Calculated properties

Formula & Space group & Theory & Field gradient Vzz (As) [×10²¹ V/m²] & Field gradient's asymmetry (As) & Quadrupole coupling size (As) [MHz] & Highest NQR line (As) [MHz] \\
\hline
Ba2Ga2Ge2As & C2/m, #12 & r2SCAN meta-GGA & 25.1 & 0.42 & 189 & 97.2 \\